Computed values

Within r²SCAN, hexagonal BaCeN2 (P6_3/mmc) (temp. 300 K) is found to have a phonon frequency below which 50% of the heat is carried for a grain size of 100 nm of 81 1/cm and a phonon frequency below which 90% of the heat is carried for a grain size of 100 nm of 245 1/cm.
Within r2SCAN+U, Zn3CoAl8O16 (P-4m2) (at 600 K) is found to have a phonon frequency below which 50% of the heat is carried for a grain size of 100 nm of 123 1/cm and a phonon frequency below which 90% of the heat is carried for a grain size of 100 nm of 414 1/cm.
Within r2SCAN+rVV10, orthorhombic Sr3TaAs3O (Pnma) (temp. 300 K) is found to have a phonon frequency below which 50% of the heat is carried for a grain size of 100 nm of 50 1/cm and a phonon frequency below which 90% of the heat is carried for a grain size of 100 nm of 97 1/cm.
Within r²SCAN, SrVO3Cl (Pnma) (at 600 K) is found to have a phonon frequency below which 50% of the heat is carried for a grain size of 100 nm of 157 1/cm and a phonon frequency below which 90% of the heat is carried for a grain size of 100 nm of 561 1/cm.
Within r²SCAN, monoclinic CaH2P2O7 (C2/c) (temp. 300 K) is found to have a phonon frequency below which 50% of the heat is carried for a grain size of 100 nm of 64 1/cm and a phonon frequency below which 90% of the heat is carried for a grain size of 100 nm of 207 1/cm.
orthorhombic RuOCl2 (Immm) (temp. 600 K) was studied in r2SCAN+rVV10 (remark: These force constants put the top of the spectrum at 860 cm⁻¹, where frozen waves give 912, so the fit is doubtful), where its phonon frequency below which 50% of the heat is carried for a grain size of 100 nm equals 115 1/cm and its phonon frequency below which 90% of the heat is carried for a grain size of 100 nm equals 369 1/cm.
Within r²SCAN, monoclinic Ba2Zn2P2O (C2/m) (temp. 300 K) is found to have a phonon frequency below which 50% of the heat is carried for a grain size of 100 nm of 54 1/cm and a phonon frequency below which 90% of the heat is carried for a grain size of 100 nm of 138 1/cm.
Within r²SCAN, YMg2Cr3S8 (R-3m) (at 300 K) is found to have a phonon frequency below which 50% of the heat is carried for a grain size of 100 nm of 80 1/cm and a phonon frequency below which 90% of the heat is carried for a grain size of 100 nm of 220 1/cm.